crystal, symmetry, functional, isochoric specific heat capacity (298 K) [J g⁻¹ K⁻¹]
ClDyS, P2_1/c, r2SCAN, 0.304
Ba2ZnSbN, P21/m, r2SCAN+rVV10, 0.246
LaSeF, P-6m2, r2SCAN, 0.295
Ca5S6Sr, C2/m, r2SCAN, 0.577